We ran HSE06 on r2SCAN geometries on an O atom (neighbours Ga at 1.84 Å (which has 4 O), Zn at 1.91 Å (4 O), Zn at 2.01 Å (3 O); 3.02 Å from the defect) at interstitial H (charge -1; as H on metal; nearest metals Zn at 1.7 Å, Zn at 1.8 Å, Ga at 3.3 Å, In at 3.5 Å and In at 3.6 Å) in a-InGaZnO$_{4}$ (low density, 5.24 g/cc) (remark: such values missed their lab check; a learned potential made the glass; usually not the lowest form at this charge; includes a lasting rearrangement of the glass) and found that its ¹⁷O quadrupolar coupling constant C_Q is 4.30 MHz and its EFG asymmetry parameter η is 0.40.